TiO (P-62m) by DFT-PBEsol => electronic density of states near the Fermi level (within about 0.2 eV) 0.154 states/eV per atom, G_Hill 143.6 GPa, E_VRH 358.8 GPa, C11 414.8 GPa, C12 145.4 GPa, C13 148.3 GPa
VMo7 (P4/mmm) by DFT-PBEsol => electronic density of states near the Fermi level (within about 0.2 eV) 0.551 states/eV per atom
Ti3Ta7 (C2/m) by r2SCAN+rVV10 => electronic density of states near the Fermi level (within about 0.2 eV) 1.578 states/eV per atom
Sr5Ag (P4/mmm), (100)-plane biaxial strain: -1% by TM => electronic density of states near the Fermi level (within about 0.2 eV) 1.140 states/eV per atom
SrAu2Sn2 (P4/nmm) by N12 (remark: doubtful) => electronic density of states near the Fermi level (within about 0.2 eV) 0.434 states/eV per atom
VW3N5 (Cm), in the Nb3VN5 lattice by DFT-r2SCAN => electronic density of states near the Fermi level (within about 0.2 eV) 0.323 states/eV per atom, electron spin polarization in an energy window around EF 43.74 %, largest local spin magnetic moment μ_spin 1.794 μ_B
Ir7Zn (Fm-3m) by vdW-DF-cx (remark: doubtful) => electronic density of states near the Fermi level (within about 0.2 eV) 0.751 states/eV per atom
Ta3Os (Pm-3n), [110] axis strained uniaxially by +0.75% by DFT-HSE06 => electronic density of states near the Fermi level (within about 0.2 eV) 0.452 states/eV per atom
SrPdNiBiSb (P4/nmm) by DFT-PBEsol => electronic density of states near the Fermi level (within about 0.2 eV) 0.526 states/eV per atom
AuCu2Li (I-4m2) by DFT-r2SCAN => electronic density of states near the Fermi level (within about 0.2 eV) 0.251 states/eV per atom, average band velocity magnitude at EF 10.22 10⁵ m/s
Co2Ni3Pd3 (P2/m), [010] axis strained uniaxially by +2% by DFT-PBEsol => electronic density of states near the Fermi level (within about 0.2 eV) 1.185 states/eV per atom, electron spin polarization in an energy window around EF -71.14 %, largest local spin magnetic moment μ_spin 1.849 μ_B, strain energy Es 3.236 meV atom⁻¹, stress along the uniaxial loading direction (positive for tension) 3.975 GPa
Ni2AuCuSn4 (P-3m1) by r2SCAN+rVV10 => electronic density of states near the Fermi level (within about 0.2 eV) 0.395 states/eV per atom